| Formula | Space group | System | Method | Result |
|---|---|---|---|---|
| Ba3In2O6 | I4/mmm, no. 139 | - | r2SCAN meta-GGA | theoretical least direct gap 1.96 eV |
| Co3O2F4 | P21/c, no. 14 | - | r2SCAN+rVV10 | energy of formation -1.89 eV per atom |
| Zr3C | R-3m, no. 166 | dilute Cu impurity | r2SCAN meta-GGA | heat of solution of Cu 0.46 eV; heat of solution of Cu at saturation 0.85 eV; change of volume by one atom of Cu -7.4 Å³; excess of the heat at saturation over that from the element 0.39 eV |
| (100)-oriented Cs2PbBi2 surface | C2/m, no. 12 | - | r2SCAN+rVV10 | surface energy 0.29 J/m² |